Formula & Symmetry & Case & Theory & Remark & Defect formation energy [eV] \\
\hline
CoAl$_{4}$ & I4/mmm, #139 & point defect Al$_{\mathrm{Co}}^{×}$, cobalt-rich, 25 atoms/cell & AM05 & doubtful: it includes the strain energy of another functional's geometry & 1.80 \\
HgZn$_{4}$S$_{2}$Te$_{3}$ & R3m, #160 & point defect Te$_{\mathrm{Hg}}^{×}$, 40-atom cell, chemical potentials of the pure elements & GGA-PBEsol & - & 1.89 \\
SrAg2InGa & Imm2 & neutral Ga interstitial, 25-atom cell, from the pure elements & GGA-PBEsol & - & 0.81 \\
Hf$_{3}$ZrS$_{6}$Se$_{2}$ & P3m1, #156 & point defect Zr$_{\mathrm{Hf}}^{×}$ (site 3 of 3), 36-atom cell, chemical potentials of the pure elements & SevenNet-0+D3(BJ) (machine-learned potential) & - & 0.24 \\
Zr$_{2}$AuZn & I4/mmm, #139 & point defect Zr$_{\mathrm{i}}^{×}$, 32-atom cell, chemical potentials of the pure elements & r²SCAN+SOC & doubtful: it includes the strain energy of another functional's geometry & 2.35 \\
ordered Zr$_{0.8}$Ti$_{0.2}$In & P4/mmm, #123 & point defect V$_{\mathrm{Zr}}^{×}$ (site 2 of 2), 40-atom cell, chemical potentials of the pure elements & PET-OMat-S (machine-learned potential) & - & 1.24 \\
AuGaTe$_{2}$ & P1, #1 & point defect V$_{\mathrm{Au}}^{×}$ (site 1 of 2), 32-atom cell, chemical potentials of the pure elements & LDA & doubtful: it includes the strain energy of another functional's geometry & 0.48 \\
RbAg$_{3}$Te$_{2}$ & P$\bar{3}$m1, #164 & point defect V$_{\mathrm{Te}}^{×}$, 36-atom cell, chemical potentials of the pure elements & r²SCAN & - & 2.32 \\